Calculated properties

1. amorphous SiO2 with 4.1 OH per nm², reaction O-H* + WF6 → O-WF5* + HF at a full inhibitor layer of (dimethylamino)trimethylsilane (bound by SiMe3(NMe2) + H* → SiC3H9* + C2H7N; 2.8 per nm²), less one molecule per cell,, 1.45 nm² cell, gas at 10 Pa: transition-state theory on optB88-vdW//r2SCAN+rVV10 (remark: not checked against measurements; one patch of a glass that a learned potential made; the slab has a lower form; with estimated vibrations) Arrhenius activation energy for reaction from the adsorbed state (400 °C) 1.04 eV, log10 of the rate constant from the adsorbed state in s⁻¹ at 400 °C 3.7, log10 of the rate constant of the reverse reaction in s⁻¹ at 400 °C 9.5, log10 of the reaction probability per surface collision at 400 °C -9.1
2. amorphous Si3N4 with 4.3 NH2 and 4.3 NH per nm², reaction N-H* + HfCp(NMe2)3 → N-Hf(C5H5)(NMe2)2* + HNMe2 (HfCp(NMe2)3 = (cyclopentadienyl)tris(dimethylamido)hafnium) at a full inhibitor layer of benzenethiol (bound by PhSH + NH2* → C6H5S* + NH3; 3.4 per nm²), less one molecule per cell,, 1.16 nm² cell, gas at 10 Pa: transition-state theory on optB88-vdW//r2SCAN+rVV10 (remark: not checked against measurements; its edge-sharing tetrahedra may be unusually reactive; one patch of a glass that a learned potential made; the slab has a lower form; with estimated vibrations) Arrhenius activation energy for reaction from the adsorbed state (250 °C) 1.79 eV, log10 of the rate constant from the adsorbed state in s⁻¹ at 250 °C -7.4, log10 of the rate constant of the reverse reaction in s⁻¹ at 250 °C 12.3, log10 of the reaction probability per surface collision at 250 °C -16.6